When Cr₃W₂V (P4/mmm, #123) is calculated with OFR2, the density of states within about 0.2 eV of the Fermi energy is 0.598 states/eV per atom.

We ran vdW-DF3-opt2 on the Ni₂TiHf₂ (0 0 1) surface (Immm, #71) (8.4 Å film) and found that its density of states within about 0.2 eV of the Fermi energy is 1.396 states/eV per atom.

When CuAu₃ (Pmmn, #59) is calculated with HSE12s, the density of states within about 0.2 eV of the Fermi energy is 0.232 states/eV per atom.

We ran r²SCAN+SOC on a (1 0 0) slab of gersdorffite-Pca21 (NiAsS) (5.6 Å film) and found that its density of states within about 0.2 eV of the Fermi energy is 0.544 states/eV per atom.

We ran HSE06 on the CoRu₄Ta₂Ti₃ (1 1 0) surface (P4mm, #99) (8.6 Å film) and found that its density of states within about 0.2 eV of the Fermi energy is 0.416 states/eV per atom.

When a (100) slab of FeHf₄ (about 12 Å thick, with Sc for the outermost Hf) is calculated with HSE06, the density of states within about 0.2 eV of the Fermi energy is 0.809 states/eV per atom.

When the PdLaGe₂ (0 0 1) surface (Cmcm, #63) (8.8 Å film) is calculated with HSE06, the density of states within about 0.2 eV of the Fermi energy is 0.335 states/eV per atom.

We ran HSE06 on CuHfSc (P4/nmm, #129) and found that its density of states within about 0.2 eV of the Fermi energy is 0.704 states/eV per atom.